First-principles data

| Compound | Symmetry | Method | Remark | ω_max(Γ) [cm^-1] |
|---|---|---|---|---|
| BaCoF6 | R-3m | MACE-MPA-0 (machine-learned potential) | without LO-TO splitting | 482 |